Simulation summary

Compound & Symmetry & Case & Method & Remark & Result \\
\hline
AuAg4Ga & Amm2 & neutral Au vacancy, 36-atom cell, from the pure elements & vdW-DF2 & doubtful: it includes the strain energy of another functional's geometry & formation energy E$_{f}$ -0.31 eV \\
D022 vanadium trialuminide & - & $\mathrm{Pb_{Al}}$ defect (site 1 of 2), site fraction 1/27 & r²SCAN & - & substitution energy E$_{sub}$ 2.58 eV \\
PtSnNbS$_{6}$ & P3m1 & $\mathrm{Al_{Pt}}$ defect, site fraction 1/4 & r2SCAN+rVV10 & - & a-axis lattice constant 3.520 Å; lattice constant c 17.10 Å; avg. dopant–NN distance (6 neighbors) 2.411 Å; relative variation of the volume per atom -0.888 % \\
InBi$_{2}$S$_{4}$Cl & C2/m & (0 1 0) face, t$_{film}$ = 9.7 Å & PBEsol & - & ionization potential 5.76 eV \\
HgSb$_{2}$ & - & (110)-oriented film, thickness ~10 Å, P replacing the outermost Sb atoms & TM & - & workfunction 4.77 eV \\
BiIn$_{3}$Mg$_{12}$ & P4/mmm & $\mathrm{V_{Mg}}^{0}$ defect (site 1 of 5), 32-atom supercell, elemental reference states & r²SCAN & - & formation energy E$_{f}$ 0.86 eV \\
Al$_{2}$ZnSc$_{3}$ & P4/mmm & (1 1 0) face, t$_{film}$ = 9.3 Å & LDA & - & density of states within about 0.2 eV of the Fermi energy 0.742 states/eV per atom \\
VNbC & P3m1 & $\mathrm{v_{Nb}}^{0}$ defect (site 1 of 3), 36-atom supercell, elemental reference states & LDA & doubtful: it includes the strain energy of another functional's geometry & formation energy E$_{f}$ 4.86 eV \\